DFT results

| Crystal | Symmetry | Theory | Result |
|---|---|---|---|
| cubic BaPt4Mg intermetallic | F-43m | HSE12s+SOC | density of states within about 0.2 eV of the Fermi level 0.729 states/eV per atom |
| LaY2F3At6 | Cm | BEEF-vdW | volume 33.8 Å³/atom |
| Lu4C3 | I-43d | DFT (PBEsol) | lowest optical phonon at the zone centre (negative if imaginary) 66.70 cm⁻¹ |
| monoclinic strontium lanthanum tantalum oxide Sr2LaTaO6 | C2/m | hybrid DFT (HSE06) | calculated band gap 5.14 eV |
| Na3TaSeS3 | Cm | DFT (r2SCAN) | highest zone-centre vibration of the computed cell 429.5 cm⁻¹; energy of mixing from Na3TaS4 and Na3TaSe4 in the I-42m structure 0.066 meV/atom |
| tetragonal AuNi2Sn intermetallic | P4/mmm | DFT (PBEsol) | resistivity times mean free path, ρλ (mean over directions) 11.73 10⁻¹⁶ Ω m²; resistivity times mean free path, ρλ (in the basal plane) 10.24 10⁻¹⁶ Ω m²; resistivity times mean free path, ρλ (along c) 16.52 10⁻¹⁶ Ω m²; Poisson's ratio (Hill average) 0.372; longitudinal speed of sound in a polycrystal 4.341 km/s; transverse speed of sound in a polycrystal 1.963 km/s |
| orthorhombic barium strontium zinc phosphide BaSrZnP2 | Cmc21 | DFT (PBEsol) | mean electron mass 0.33 m_e |
| hexagonal CaLa3 intermetallic | P-6m2 | hybrid DFT (HSE06) | density of states within about 0.2 eV of the Fermi level 1.461 states/eV per atom |
| tetragonal yttrium silver germanide YAg3Ge | P4mm | r²SCAN+SOC | density of states within about 0.2 eV of the Fermi level 0.483 states/eV per atom |
| orthorhombic SnSrSSe | Pmm2 | DFT (PBEsol) | lowest optical phonon at the zone centre (negative if imaginary) 39.28 cm⁻¹ |
| trigonal strontium iridium oxide SrIr2O6 | P-31m | DFT (r2SCAN) | net moment 0.23 μB/atom |
| hexagonal calcium copper phosphide CaCuP | P63/mmc | PBEsol+D3(BJ) | volume 17.1 Å³/atom |